Simulation summary

Ti3Ag [Pm-3m]; PBE; electronic density of states at the Fermi level N(EF) 2.212 states/eV per atom; mean Fermi velocity ⟨vF⟩ 1.515 10⁵ m/s
SiC3 [P-4m2]; r²SCAN; density 3.328 g/cm3; mean nearest-neighbour distance 1.693 Å; average bond length from C to its 4 closest atoms 1.708 Å; average bond length from Si to its 4 closest atoms 1.823 Å
In2SeS [P3m1], isolated sheet, 4 ML; PBE+D3(BJ) (remark: doubtful); electron affinity χ 4.7 eV
Pd [Im-3m]; PW91; theoretical electronic band gap 0.0 eV [experiment: Pd (Fm-3m): band gap 0 eV (a metal, no gap)]